First-principles data

With LAK, we obtain for tetragonal CaPdAgSn2 (I-4m2) an E_form of -0.30 eV atom⁻¹. Calculations on Pb2MgZnSe4 (Pmmm) with OFR2 (remark: doubtful: it includes the strain energy of another functional's geometry) yield an E_form of -0.60 eV atom⁻¹. Calculations on orthorhombic La2Mn4RhB4 (Fmmm) with mBEEF (remark: doubtful: it includes the strain energy of another functional's geometry) yield an E_form of -0.26 eV atom⁻¹. With MACE-MPA-0+D3(BJ) (machine-learned potential), we obtain for tetragonal silver(I) perrhenate (I4_1cd) an E_form of -1.42 eV atom⁻¹. Experimentally, AgReO4 (I41/a) has a formation enthalpy of -176 kcal/mol (298 K). With HSE06, we obtain for Li2In2SiS6 (Cc) an E_form of -0.99 eV atom⁻¹. Calculations on cubic In2CaGe (Fm-3m) with PET-OMAD-S (machine-learned potential) yield an E_form of -0.14 eV atom⁻¹. Calculations on triclinic silver indium diselenide (P1) with r²SCAN (remark: doubtful: it includes the strain energy of another functional's geometry) yield an E_form of -0.48 eV atom⁻¹. In experiments on AgInSe2 (I-42d), the formation enthalpy is -241.8 kJ/mol. Calculations on hexagonal Hf4CrC2Te (P-6m2) with PET-OMat-S (machine-learned potential) yield an E_form of -0.51 eV atom⁻¹.